Computed values

## cyclo[C(CH3)CH2CH2CH2CH]* on Ru(0001)
detailed balance with unit sticking on r2SCAN+rVV10//rev-vdW-DF2 results
remark: the same calculation in rev-vdW-DF2 missed its lab check on binding energies
log10 k_des (s⁻¹) at 200 °C: -2.2
log10 k_des (s⁻¹) at 300 °C: 1.4
log10 k_des (s⁻¹) at 400 °C: 3.8

## CH3CH2CH2CH3 adsorbed on Pt(111)
detailed balance with unit sticking on r2SCAN+rVV10//rev-vdW-DF2 results
remark: the same calculation in rev-vdW-DF2 missed its lab check on binding energies
log10 k_des (s⁻¹) at 200 °C: 8.1
log10 k_des (s⁻¹) at 300 °C: 9.3
log10 k_des (s⁻¹) at 400 °C: 10.2

## SiCl4/Mo3Si(110) (Si-terminated)
detailed balance with unit sticking on r2SCAN+rVV10//rev-vdW-DF2 results
remark: the same calculation in rev-vdW-DF2 missed its lab check on binding energies
log10 k_des (s⁻¹) at 200 °C: 11.3
log10 k_des (s⁻¹) at 300 °C: 11.9
log10 k_des (s⁻¹) at 400 °C: 12.4

## Mo((CH3)3CN)2(N(CH3)2)2 adsorbed on Mo(321)
detailed balance with unit sticking on r2SCAN+rVV10//rev-vdW-DF2 results
remark: the same calculation in rev-vdW-DF2 missed its lab check on binding energies; some starts fell apart, so it may be short-lived
log10 k_des (s⁻¹) at 200 °C: -33.8
log10 k_des (s⁻¹) at 300 °C: -23.9
log10 k_des (s⁻¹) at 400 °C: -16.9